Calculated properties

We ran transition-state theory on optB88-vdW//r2SCAN+rVV10 on Hf(NO3)4 adsorbed on a full inhibitor layer of (dimethylamino)trimethylsilane (bound by SiMe3(NMe2) + H* → SiC3H9* + C2H7N; 2.8 per nm²) on a-SiO₂ with an OH site density of 4.1 sites/nm² (surface cell area 1.45 nm², p = 10 Pa) (remark: not checked against measurements; one patch of a glass that a learned potential made; the slab has a lower form; with estimated vibrations) and found that its log10 θ_eq of the intact molecule at 250 °C, neglecting reactions is -5.8.

When MoCl5 adsorbed on a full inhibitor layer of pivalic acid (bound by tBuCOOH + NH2* → C5H9O2* + NH3; 3.4 per nm²), less one molecule per cell, on a-Si₃N₄ with 4.3 NH₂/nm² and 4.3 NH/nm² (surface cell area 1.16 nm², p = 10 Pa) is calculated with transition-state theory on rev-vdW-DF2//r2SCAN+rVV10 (remark: not checked against measurements; one patch of a glass that a learned potential made; the slab has a lower form; with estimated vibrations), the log10 θ_eq of the intact molecule at 400 °C, neglecting reactions is -8.1.

We ran transition-state theory on r2SCAN+rVV10 on bis(cyclopentadienyl)dihydridomolybdenum adsorbed on a full inhibitor layer of bis(dimethylamino)dimethylsilane (bound by SiMe2(NMe2)2 → SiC4H12N* + C2H6N*; 1.3 per nm²) on W(110) (clean surface) (surface cell area 1.48 nm², p = 10 Pa) (remark: not checked against measurements; with estimated vibrations) and found that its log10 θ_eq of the intact molecule at 250 °C, neglecting reactions is -7.3.